Y₃CTe in Cmcm, orthorhombic by PET-MAD-S 1.6 (machine-learned potential) → arithmetic mean of the Voigt and Reuss shear moduli 48.43 GPa, VRH-averaged elastic modulus E 115.8 GPa, Poisson's ratio νH in the Hill approximation 0.196, polycrystalline longitudinal sound velocity 4.724 km s⁻¹, vt (polycrystal) 2.905 km s⁻¹, Debye temperature (elastic) 333.1 K
Zn₆TeSe₅ in C2, monoclinic by SevenNet-l3i5 (machine-learned potential) → arithmetic mean of the Voigt and Reuss shear moduli 25.00 GPa, VRH-averaged elastic modulus E 65.93 GPa, highest Gamma-point phonon wavenumber of the calculated cell 211.1 cm-1, mixing energy relative to ZnTe and ZnSe in the P6422 structure 8.053 meV per atom, Poisson's ratio νH in the Hill approximation 0.319, polycrystalline longitudinal sound velocity 4.073 km s⁻¹
La₃Ni₃Ge₂ in Cmcm, orthorhombic by MACE-MPA-0 (machine-learned potential) → arithmetic mean of the Voigt and Reuss shear moduli 12.91 GPa, VRH-averaged elastic modulus E 36.09 GPa, Poisson's ratio νH in the Hill approximation 0.398, polycrystalline longitudinal sound velocity 3.326 km s⁻¹, vt (polycrystal) 1.368 km s⁻¹, Debye temperature (elastic) 164.0 K
Mg3ZnV2O8 in R-3m by MACE-MPA-0 (machine-learned potential) → arithmetic mean of the Voigt and Reuss shear moduli 65.72 GPa, VRH-averaged elastic modulus E 172.8 GPa, highest Gamma-point phonon wavenumber of the calculated cell 730.2 cm-1, mixing energy relative to Mg₂VO₄ and Zn₂VO₄ in the Fd-3m structure -2.667 meV per atom, Poisson's ratio νH in the Hill approximation 0.315, polycrystalline longitudinal sound velocity 7.789 km s⁻¹
K2BeGeCl6 in R3 by r2SCAN → arithmetic mean of the Voigt and Reuss shear moduli 3.07 GPa, VRH-averaged elastic modulus E 8.31 GPa, elastic constant C11 17.85 GPa, elastic constant C12 10.18 GPa, elastic constant C13 7.45 GPa, elastic constant C33 8.57 GPa
BaIrCu in C2/m by PET-OMat-S (machine-learned potential) → arithmetic mean of the Voigt and Reuss shear moduli 21.62 GPa, VRH-averaged elastic modulus E 57.57 GPa, Poisson's ratio νH in the Hill approximation 0.331, polycrystalline longitudinal sound velocity 3.150 km s⁻¹, vt (polycrystal) 1.583 km s⁻¹, Debye temperature (elastic) 180.2 K
Hf₆In₂N in P-3m1, trigonal by PET-OMAD-S (machine-learned potential) → arithmetic mean of the Voigt and Reuss shear moduli 53.03 GPa, VRH-averaged elastic modulus E 138.3 GPa, elastic constant C11 186.3 GPa, elastic constant C12 82.54 GPa, elastic constant C13 78.98 GPa, elastic constant C33 204.0 GPa
half-Heusler ZrNiGe in F-43m by r2SCAN → arithmetic mean of the Voigt and Reuss shear moduli 88.13 GPa, VRH-averaged elastic modulus E 220.9 GPa, elastic constant C11 268.6 GPa, elastic constant C12 89.76 GPa, elastic constant C44 87.28 GPa, Poisson's ratio νH in the Hill approximation 0.254
LaHO₂ in P2₁/m, monoclinic by r2SCAN → arithmetic mean of the Voigt and Reuss shear moduli 39.92 GPa, VRH-averaged elastic modulus E 104.7 GPa, Poisson's ratio νH in the Hill approximation 0.311, polycrystalline longitudinal sound velocity 5.227 km s⁻¹, vt (polycrystal) 2.735 km s⁻¹, Debye temperature (elastic) 383.8 K
Ba₂Ca₂SbBiS in I4mm, tetragonal by SevenNet-0 (machine-learned potential) → arithmetic mean of the Voigt and Reuss shear moduli 13.69 GPa, VRH-averaged elastic modulus E 35.55 GPa, elastic constant C11 57.75 GPa, elastic constant C12 18.34 GPa, elastic constant C13 14.03 GPa, elastic constant C33 56.86 GPa
Bi₃Sb₃Te₈ in C2/m, monoclinic by MACE-MPA-0 (machine-learned potential) → arithmetic mean of the Voigt and Reuss shear moduli 17.35 GPa, VRH-averaged elastic modulus E 44.03 GPa, highest Gamma-point phonon wavenumber of the calculated cell 132.3 cm-1, mixing energy relative to Bi₃Te₄ and Sb₃Te₄ in the Cmmm structure -3.596 meV per atom, Poisson's ratio νH in the Hill approximation 0.269, polycrystalline longitudinal sound velocity 2.849 km s⁻¹
CuGeNO in Pmc2₁, orthorhombic by SevenNet-l3i5 (machine-learned potential) → arithmetic mean of the Voigt and Reuss shear moduli 38.10 GPa, VRH-averaged elastic modulus E 91.91 GPa, Poisson's ratio νH in the Hill approximation 0.206, polycrystalline longitudinal sound velocity 4.540 km s⁻¹, vt (polycrystal) 2.762 km s⁻¹, Debye temperature (elastic) 378.6 K